First-principles data

Crystal  Case  Theory  Stretched C-H bond length in the TS geometry (bond breaking) [angstrom]  ν_imag of the transition state (magnitude, slab frozen) [cm^-1]  Bader charge on the adsorbate in the transition state (net) [e]  Zero-point energy correction to the forward activation energy [eV]
CNC(CH3)NC(ads) → CNC(CH2)NC(ads) + H(ads) on the Ru(0001) surface  -  rev-vdW-DF2  1.53  969  -1.27  -0.14
CH3CH2CH2(ads) → CH3CH2CH(ads) + H(ads) on the Mo(321) surface  -  rev-vdW-DF2  1.52  951  -0.80  -0.17
elementary step *EtCp → *cyclo[C(CHCH3)CHCHCHCH] + *H over Ir(111)  -  rev-vdW-DF2  1.39  546  -0.02  -0.12
reaction Rh(acac)3* → Rh(CH3C(O)CHC(CH2)O)(acac)2* + H* on Rh(111) precovered with 15.9 Si per nm²  1.57 nm² cell, acac: acetylacetonate  rev-vdW-DF2  1.63  955  -0.44  -0.18